Calculated properties

Compound, System, Theory, Remark, Energy of the heaped or upright form less the flat-lying form [eV]
"SiO2(101)-supported Ir_6 (α-cristobalite phase, 2.4 –OSiMe3 and 2.4 –OH per nm² of surface)", unreacted with the surface, rev-vdW-DF2, the same calculation in r2SCAN+rVV10 missed its lab check; may include a change of the surface itself; an atom lies within the surface; rests on an intact structure that is metastable against reacting with the surface; the flat form isn't level, -0.86
6-atom iridium nucleus on clean TiN(111) (Ti-terminated), unreacted with the surface, r2SCAN+rVV10, "this method missed its lab check; a larger cell may hold a lower, longer shape; the slab's magnetism may be an artefact", 4.03